Simulation summary

YCrPt6 (P4/mmm)
functional: PBEsol
density of states within about 0.4 eV of the Fermi energy: 0.948 states/eV per atom
DOS spin polarization near E_F: 45.00 %
highest spin magnetic moment among all atomic sites: 2.568 μB

SnZrHf (Pnma), Hf_Sn⁰ defect, 24-atom supercell
functional: HSE06
density of states within about 0.4 eV of the Fermi energy: 0.602 states/eV per atom

NiCu2Al (Cm), neutral Cu-on-Ni antisite, 36-atom cell
functional: r2SCAN
density of states within about 0.4 eV of the Fermi energy: 0.438 states/eV per atom

Pd3S (Cmcm), Sb substituting for Pd (10-fold site), 4.17% Sb
functional: r²SCAN+SOC
density of states within about 0.4 eV of the Fermi energy: 0.519 states/eV per atom